Computed values

1. In$_{7}$Bi$_{2}$ [P-31m]: DFT (LDA) (remark: doubtful) DOS near E$_{F}$ (about ±0.2 eV) 0.492 states/eV per atom
2. HfNb$_{2}$NiSi$_{4}$ [Pm]: DFT-r2SCAN DOS near E$_{F}$ (about ±0.2 eV) 0.343 states/eV per atom
3. layered perovskite Sr$_{2}$MoO$_{4}$: DFT-PBEsol DOS near E$_{F}$ (about ±0.2 eV) 0.357 states/eV per atom
4. Co$_{2}$PtNi [P4/mmm]: DFT-HSE06 DOS near E$_{F}$ (about ±0.2 eV) 0.249 states/eV per atom, spin polarization around the Fermi energy -43.31 %, max. atomic spin moment m$_{s}$ 2.167 μ_B
5. WInO4 [Cmmm], +1% uniaxial strain along [010]: DFT-r2SCAN DOS near E$_{F}$ (about ±0.2 eV) 0.179 states/eV per atom, energy relative to the unstrained structure 0.898 meV atom⁻¹, uniaxial tensile stress (negative in compression) 2.663 GPa
6. Mg4Pt2Ag [R-3m], -0.8% biaxial strain in the (0001) plane: DFT-PBEsol DOS near E$_{F}$ (about ±0.2 eV) 0.359 states/eV per atom, energy relative to the unstrained structure 1.329 meV atom⁻¹, ⟨σ$_{∥}$⟩ (tension positive) -1.330 GPa
7. tetragonal TiIr, uniaxial strain ε = -1.6% along [110]: r2SCAN+rVV10 DOS near E$_{F}$ (about ±0.2 eV) 0.868 states/eV per atom, average Fermi velocity 4.560 10⁵ m/s, energy relative to the unstrained structure 2.070 meV atom⁻¹, uniaxial tensile stress (negative in compression) -2.946 GPa
8. La$_{4}$BiTe$_{3}$ [Cmmm]: DFT-r2SCAN DOS near E$_{F}$ (about ±0.2 eV) 0.572 states/eV per atom
9. Cs$_{2}$MgPbP$_{2}$ [P-4m2]: rSCAN DOS near E$_{F}$ (about ±0.2 eV) 0.195 states/eV per atom
10. CuAuSn [I4/mmm], +3% (001) biaxial strain, out-of-plane dimension fixed: v2-sregTM DOS near E$_{F}$ (about ±0.2 eV) 0.329 states/eV per atom
11. IrPt [Pm-3m]: vdW-DF2 DOS near E$_{F}$ (about ±0.2 eV) 1.685 states/eV per atom, average Fermi velocity 3.486 10⁵ m/s, relative energy vs. the I41/amd polymorph 233.7 meV atom⁻¹
12. Ru [Pm-3n]: PBEsol+SOC DOS near E$_{F}$ (about ±0.2 eV) 1.363 states/eV per atom
13. YPtAlGe [Cmcm], -1.5% biaxial strain in the (001) plane: DFT-PBEsol DOS near E$_{F}$ (about ±0.2 eV) 0.456 states/eV per atom, energy relative to the unstrained structure 4.388 meV atom⁻¹, ⟨σ$_{∥}$⟩ (tension positive) -2.631 GPa
14. Ti$_{2}$TaSe$_{2}$Te$_{4}$ [P3m1]: r2SCAN+rVV10 DOS near E$_{F}$ (about ±0.2 eV) 0.634 states/eV per atom
15. Mo$_{2}$CuCo$_{5}$ [Amm2]: revTPSS (remark: doubtful: a missing or small moment may come from starting with too little spin, or none) DOS near E$_{F}$ (about ±0.2 eV) 0.796 states/eV per atom
16. Sr$_{2}$HfNbS$_{6}$ [P4/mmm]: r2SCAN+rVV10 DOS near E$_{F}$ (about ±0.2 eV) 0.220 states/eV per atom